PBEsol gives tetragonal YbNi4As2 (P42/mnm) an energy of formation of -0.62 eV/atom.
HSE06 gives trigonal CsYCdBr6 (P312) an energy of formation of -1.80 eV/atom.
rev-vdW-DF2 predicts that tetragonal RhCu2Al3 (P4/mmm) (remark: doubtful: it includes the strain energy of another functional's geometry) has an energy of formation of -0.48 eV/atom.
vdW-DF2 gives CaMgB8 (Pmn21) an energy of formation of -0.22 eV/atom.
r2SCAN+SOC gives monoclinic Ta6WC7 (C2/m) (remark: doubtful: it includes the strain energy of another functional's geometry) an energy of formation of -0.59 eV/atom.
PBEsol gives cubic ordered ScTe0.25Se0.75 (Pm-3m) an energy of formation of -1.50 eV/atom.
PBEsol gives rhombohedral PbCdSTe (R3m) an energy of formation of -0.39 eV/atom.
r2SCAN gives hexagonal LaScCu4 (P6/mmm) an energy of formation of -0.22 eV/atom.
HSE06 gives TiNiSi-type TiPtGe (remark: doubtful: it includes the strain energy of another functional's geometry) an energy of formation of -0.93 eV/atom.
TM gives ScPtAg (P4/nmm) (remark: doubtful: it includes the strain energy of another functional's geometry) an energy of formation of -0.63 eV/atom.
r2SCAN predicts that triclinic La3Ag3In (P-1) has an energy of formation of -0.32 eV/atom.
r2SCAN predicts that tetragonal Zr2Ge (P4/nmm) has an energy of formation of -0.74 eV/atom.
PBEsol predicts that monoclinic Mg2Cd2TeS3 (Cm) has an energy of formation of -0.86 eV/atom.
PET-OMat-S (machine-learned potential) predicts that CoPd5Cu6Sn4 (Fmmm) has an energy of formation of -0.21 eV/atom.
r2SCAN predicts that tetragonal MgSc2Au (P4/mmm) has an energy of formation of -0.49 eV/atom.
r2SCAN gives rhombohedral Au2AgZn (R-3m) an energy of formation of -0.10 eV/atom.